Simulation summary

Rb6Te2O9 (C2/c) by r2SCAN meta-GGA (remark: without LO-TO splitting) => highest zone-center phonon 807 cm-1